[DFT-PBE] Li4AgCl5 (I4/mmm): calculated band gap Eg = 1.8 eV
[DFT-PBE] triclinic W9Ga2Si16 (P1), near pair: minimum Ga–Ga separation = 2.561 Å
[PBE+D3(BJ)] Bi2Sb2Se3Te3 (Cm): ΔEf = -0.2 eV/atom
[DFT (r2SCAN)] alpha-CuInSe2(110) surface, 8.3 Å thick layer: calculated smallest direct gap = 0.785 eV [lab value: bulk CuInSe2 (chalcopyrite, I-42d): band gap = 1.04 eV]